According to r2SCAN molecular dynamics, one impact of a neutral 25 eV He atom on clean W(100) surface (incident along the normal, on a line that passes 1.65 Å from W at the top and 1.80 Å from W at the top, slab at 0 K) (remark: not checked against measurements; one trajectory, not a mean) has a final kinetic energy of the scattered He atom of 22.16 eV, a fraction of incident energy retained by the reflected He of 88.6 %, a polar exit angle θf of scattered He, measured from the normal of 39 degrees and a scattering angle θ of reflected helium (from the direction of incidence) of 141 degrees.